| crystal | system | theory | remark | result |
|---|---|---|---|---|
| nitrogen incorporated in place of oxygen in an amorphous In-Ga-O network (In-to-Ga ratio of 1 to 2) | charge 0, with N bonded to Ga at 1.89 Å, Ga at 1.92 Å, In at 2.18 Å | r²SCAN | a learned potential made the glass | AIM charge q(N) of that atom -1.14 e |
| a-InGaZnO4 at a low density of 4.75 g/cm³ | Zn atom (bonded to 5 O; 3.52 Å from the defect) at interstitial H (charge -1; as H on metal; nearest metals Ga at 1.6 Å, Ga at 3.3 Å, Zn at 3.5 Å, Zn at 3.5 Å and Ga at 3.6 Å) | r²SCAN | such values missed their lab check; a learned potential made the glass; usually not the lowest form at this charge; includes a lasting rearrangement of the glass | ⁶⁷Zn quadrupolar coupling constant C_Q 16.7 MHz; asymmetry parameter η of the electric field gradient tensor 0.87 |
| SiH2N(C(CH3)(NCH3))(CH3) on Si-terminated NiSi2(111) | - | rev-vdW-DF2 | this method missed its lab check | ΔE_form (ref. CH4(g), NH3(g), SiH4(g), H2(g)) 2.66 eV |
| aqueous oxidation of the Si-Si bond of SiH2(OH)-Si(GeH3)3 (a cluster model of SiGe) by peracetic acid | 3 further explicit waters, etchant at 1 mol/L, multistep oxidation | B3LYP-D4/C-PCM | this method missed its lab check | G(top) − G(bottom) at 25 °C for the two points that set the ωB97M-V barrier 73.6 kJ mol⁻¹ |
| Ti vacancy on Si-terminated C49 TiSi2(021) | ideal cut | RPBE | the same calculation in r2SCAN missed its lab check on pure metals' adatoms; its lowest form is Si vacancy plus Ti vacancy plus Si adatom; a lower path may exist; another, rearranged cut of this plane is lower; this ideal face wouldn't be stable in equilibrium | Em (∥ [100]) 2.38 eV; ΔEf + ΔEm for diffusive transport along [100], stoichiometric crystal at 300 °C 2.98 eV; diffusion barrier along [100] measured from the lowest-energy metastable state on the pathway 1.81 eV; E_saddle (along [100], relative to the unreconstructed defect) 1.84 eV; migration barrier perpendicular to [100] 2.86 eV; Ea of diffusion ⊥ [100], formation energy included, stoichiometric crystal at 300 °C 3.46 eV |
| isolated system of one neutral aluminum atom and one neutral phosphorus atom | lowest electronic state found, spin-unrestricted | scalar-relativistic r²SCAN | - | total spin squared ⟨S²⟩ at an interatomic distance of 1.5 Å 0.00; total spin squared ⟨S²⟩ at an interatomic distance of 1.6 Å 0.00; total spin squared ⟨S²⟩ at an interatomic distance of 1.8 Å 0.00; total spin squared ⟨S²⟩ at an interatomic distance of 2 Å 2.01 |
| single H substituting for one O in amorphous Ga–Zn oxide of composition Ga:Zn = 2:1 | charge 0, with H bonded to Ga at 1.60 Å, and 2.69 Å from the nearest O | r²SCAN | a learned potential made the glass | Bader charge on H -0.42 e |
| thermal AB-cycle ALD of NiSi (A = Ni(PF3)4, B = Si2H6) on Ni/Si-terminated NiSi(111) | doses: 10 Pa for 2 s then 100 Pa for 10 s, with 5 s purges | a mean-field microkinetic model on r²SCAN+rVV10//rev-vdW-DF2 (worse than guessing on published processes) | this model missed its lab check; no growth of NiSi; that may be false, as this functional puts deposition too far uphill | net growth per cycle (GPC) of Ni at 100 °C 0.00 atoms/nm²; net growth per cycle (GPC) of Si at 100 °C 0.00 atoms/nm²; net growth per cycle (GPC) of Ni at 200 °C 0.00 atoms/nm²; net growth per cycle (GPC) of Si at 200 °C 0.00 atoms/nm²; net growth per cycle (GPC) of Ni at 300 °C 0.00 atoms/nm²; net growth per cycle (GPC) of Si at 300 °C 0.00 atoms/nm² |